DFT results

According to PBEsol, La$_{3}$Rh$_{2}$In$_{3}$ [#12] has a formation enthalpy of -0.7 eV atom⁻¹.
According to r2SCAN, SrMg6In2 [P4/mmm] has a formation enthalpy of -0.2 eV atom⁻¹.